{"formula": "monoclinic ZrO2", "sg": "P21/c", "case": "copper substituting for zirconium (Cu_Zr), charge +1, spin 1, about C1 symmetry, nucleus: Zr with 7 O at 2.07 to 2.19 Å, 4.46 Å from the atom with the most spin", "xc": "PBEsol on HSE06 geometries", "remark": "not checked against measurements; a lower, rearranged state exists", "e²qQ/h (⁹¹Zr) [MHz]": -42.3}